DFT results

Task: estimate the PBEsol on HSE06 geometries result for a Na dopant on an Al site in alpha-Al2O3 in R-3c (charge +1, spin 3/2, about C3 symmetry, nucleus: Al with 6 O at 1.83 to 2.00 Å, 1.86 Å from the atom with the most spin, mean of 3 alike) (remark: the ground state is unsure; the isotropic part lacks core polarization).
Answer: a_iso(²⁷Al) -4.71 MHz and ²⁷Al dipolar hyperfine coupling b (A∥ = a_iso + 2b) 0.24 MHz

Q: What does r2SCAN meta-GGA give for BeTe in F-43m (in tension along [110], other stresses relaxed)?
A: The transverse strain ε⊥ orthogonal to [001] and the load under an applied tensile strain of 15% is -0.2 %, the transverse strain ε⊥ orthogonal to [001] and the load under an applied tensile strain of 17.5% is -0.2 %, the transverse strain ε⊥ orthogonal to [001] and the load under an applied tensile strain of 20% is -0.2 %, the transverse strain ε⊥ orthogonal to [001] and the load under an applied tensile strain of 22.5% is -0.2 %, the transverse strain ε⊥ orthogonal to [001] and the load under an applied tensile strain of 25% is -0.2 % and the transverse strain ε⊥ orthogonal to [001] and the load under an applied tensile strain of 27.5% is -0.2 %.